Calculated properties

Formula & Symmetry & Functional & Magnetic moment [μB per atom] \\
\hline
potassium peroxide (K$_{2}$O$_{2}$) & Immm & DFT (r2SCAN) & 0.0 \\